{"formula": "Ti6Ru7Al16", "sg": "Fm-3m", "case": "neutral Al-on-Ti antisite, 29-atom cell", "xc": "DFT-HSE06", "electronic DOS in a window of about ±0.4 eV centered on the Fermi energy [states/eV per atom]": 0.327}
{"formula": "monoclinic YMo2W2Cu3O12", "sg": "C2/m, #12", "xc": "EV93", "electronic DOS in a window of about ±0.4 eV centered on the Fermi energy [states/eV per atom]": 0.334, "spin polarisation near the Fermi level [%]": 18.10}
{"formula": "tetragonal HfAg5", "sg": "P4/mmm, #123", "xc": "DFT-PBEsol", "electronic DOS in a window of about ±0.4 eV centered on the Fermi energy [states/eV per atom]": 0.487, "arithmetic mean of the Voigt and Reuss shear moduli [GPa]": 36.25, "Young's modulus E in the Hill approximation [GPa]": 98.70, "c11 [GPa]": 155.3, "c12 [GPa]": 89.51, "c13 [GPa]": 107.2}
{"formula": "Ta3AlC2 MAX phase", "case": "vanadium-for-tantalum substitution (3-fold site), 1 in 24", "xc": "DFT-PBEsol", "electronic DOS in a window of about ±0.4 eV centered on the Fermi energy [states/eV per atom]": 0.223}